Calculated properties

Q: What does DFT (r2SCAN) give for the Sn–F complex (Sn_{Si}–F_{O}) in α-quartz SiO₂ (P3₂21) (charge +1, C1 symmetry, local vibrational mode: the only one, mainly a stretch of Si-F, in a phonon gap) (remark: its lab check passed, but had no case like this; may lie within the host's longitudinal optical band)?
A: The ν_harm is 904 cm^-1 and the wavenumber ν̃ in the harmonic approximation (Si-30 replacing one Si-28 atom 1.59 Å away from the defect's F) is 891 cm^-1.

Q: What does DFT (r2SCAN) give for substitutional P on the Ga site (P_{Ga}) in hexagonal GaN (charge +2, C3v symmetry, local vibrational mode: the 4th highest of 5, 2-fold degenerate, in a phonon gap) (remark: its lab check passed, but had no case like this)?
A: The ν_harm is 364 cm^-1.

Q: What does DFT (r2SCAN) give for In on Sn's site next to interstitial H in rutile SnO2 (P42/mnm) (charge 0, C1 symmetry, local vibrational mode: the highest of 3, mainly a stretch of O-H)?
A: The ν_harm is 3426 cm^-1, the harmonic frequency with the defect's H replaced by D is 2493 cm^-1 and the harmonic wavenumber after ¹⁶O → ¹⁸O isotopic substitution of one oxygen atom 0.98 Å from the defect's hydrogen is 3415 cm^-1.

Task: estimate the rev-vdW-DF2 result for the band of the Al-O stretch of OH bonded to two Al and Hf (mixed with the skeletal bend at Al bonded to six O; motion of the slab's own bonds; one mode per cell) at the reacting site after the step O-H* + HfI4 → O-HfI3* + HI on hydroxylated α-Al2O3(0001), with 15.3 bridging OH per nm² (1.4 nm² cell) (remark: such values missed their lab check in r2SCAN+rVV10; the product may have lower forms; less sure, as it couples to atoms that were held).
Answer: ν̃_harm 618 cm^-1

Task: estimate the ωB97X-D3(BJ) result for gaseous WS3 (name: tungsten trisulfide).
Answer: vibrational wavenumber in the harmonic approximation (mode 1 out of 6, lowest first) 157 cm^-1, vibrational wavenumber in the harmonic approximation (mode 2 out of 6, lowest first) 190 cm^-1, vibrational wavenumber in the harmonic approximation (mode 3 out of 6, lowest first) 190 cm^-1, vibrational wavenumber in the harmonic approximation (mode 4 out of 6, lowest first) 564 cm^-1, vibrational wavenumber in the harmonic approximation (mode 5 out of 6, lowest first) 564 cm^-1 and vibrational wavenumber in the harmonic approximation (mode 6 out of 6, lowest first) 584 cm^-1

Q: What does r2SCAN+rVV10 give for the band of the N-H stretch of hydrogen-bonded NH3 bonded to Al (the lower in wavenumber of 2 such; 3 modes per cell) on AlN(0001), with NH2 on three in four of the top Al atoms and NH3 on the rest (1.0 nm² cell) (remark: the slab has an unscreened polarization field)?
A: The intensity-weighted average harmonic wavenumber is 2950 cm^-1 and the harmonic frequency ω of the deuterated analog (D for H) is 2145 cm^-1.

Task: estimate the r2SCAN+rVV10 result for the band of the antisymmetric N-H stretch of hydrogen-bonded NH2 bonded to Si (one mode per cell) on Si₃N₄ (amorphous, surface NH₂: 4.3 nm⁻², surface NH: 4.3 nm⁻²) (1.2 nm² cell) (remark: such values missed their lab check in r2SCAN+rVV10; one small patch, and a learned potential made the glass).
Answer: ν̃_harm 3645 cm^-1 and harmonic frequency ω of the deuterated analog (D for H) 2692 cm^-1

Q: What does DFT (r2SCAN) give for the H–Ge complex (Hᵢ–Ge_{Ga}) in beta-Ga₂O₃ (charge 0, at a 4-fold site of Ga, C1 symmetry, local vibrational mode: the highest of 3, mainly a stretch of Ge-H)?
A: The ν_harm is 2003 cm^-1 and the harmonic frequency with the defect's H replaced by D is 1428 cm^-1.

Q: What does rev-vdW-DF2 give for the band of the antisymmetric Hf-O stretch of OH bonded to two Hf (mixed with the skeletal bend at Hf bonded to seven O; one mode per cell) at the reacting site after the step O-H* + HfI4 → O-HfI3* + HI on hydroxyl-terminated monoclinic HfO₂(-111) with 2.3 terminal and 2.3 bridged OH per nm² (1.3 nm² cell) (remark: such values missed their lab check in r2SCAN+rVV10; the product may have lower forms; less sure, as it couples to atoms that were held)?
A: The ν̃_harm is 447 cm^-1.

Q: What does HSE06 at r2SCAN's lattice give for a H interstitial defect (Hᵢ) in B3 AlAs (charge +1, Cs but nearly C3v symmetry, local vibrational mode: the highest of 6, mainly a stretch of As-H) (remark: rough, as the stretch pulls hard on its neighbours)?
A: The harmonic mode frequency ω (64-site supercell, Brillouin zone sampled at one point) is 2121 cm^-1.

Q: What does RPBE at r2SCAN's lattice give for Sb on Si's site next to interstitial Cl in diamond cubic Si (Fd-3m) (charge 0, C1 symmetry, local vibrational mode: the only one) (remark: may depend on the cell's size and k-points)?
A: The ν_harm is 526 cm^-1.

Task: estimate the ωB97X-D3(BJ) result for gaseous MoF2 (name: molybdenum difluoride).
Answer: vibrational wavenumber in the harmonic approximation (mode 1 out of 3, lowest first) 134 cm^-1, vibrational wavenumber in the harmonic approximation (mode 2 out of 3, lowest first) 637 cm^-1 and vibrational wavenumber in the harmonic approximation (mode 3 out of 3, lowest first) 669 cm^-1